Computed values

Sr6TaO8 (Fm-3m), (111) surface by DFT (r2SCAN) (remark: on (111), next to O and Sr) -> kinetic barrier to dissociation of surface-bound H2 with the r2SCAN meta-GGA 0.43 eV, dissociative adsorption barrier of gas-phase H2 (r2SCAN) 0.331 eV, H2 dissociation TS energy (r2SCAN) 0.33 eV
inverse perovskite Sc3InN(100) surface by DFT (r2SCAN) (remark: on the Sc2N side of (100), next to Sc) -> kinetic barrier to dissociation of surface-bound H2 with the r2SCAN meta-GGA 0.28 eV, r2SCAN final-state (FS) energy of H2 split into neighbouring adsorbates -1.65 eV, H2 dissociation TS energy (r2SCAN) -0.07 eV
SrMg9Ag3(021) surface (C2/m, monoclinic) by DFT (r2SCAN) (remark: on the SrMg4 side of (021), next to Mg and Sr) -> kinetic barrier to dissociation of surface-bound H2 with the r2SCAN meta-GGA 0.33 eV, dissociative adsorption barrier of gas-phase H2 (r2SCAN) 0.269 eV, r2SCAN final-state (FS) energy of H2 split into neighbouring adsorbates -1.10 eV, H2 dissociation TS energy (r2SCAN) 0.27 eV
LaAlSi2(10-12) surface (P-3m1, trigonal) by DFT (r2SCAN) (remark: on (10−12), next to La and Si) -> kinetic barrier to dissociation of surface-bound H2 with the r2SCAN meta-GGA 0.76 eV, dissociative adsorption barrier of gas-phase H2 (r2SCAN) 0.611 eV, r2SCAN final-state (FS) energy of H2 split into neighbouring adsorbates 0.28 eV, H2 dissociation TS energy (r2SCAN) 0.61 eV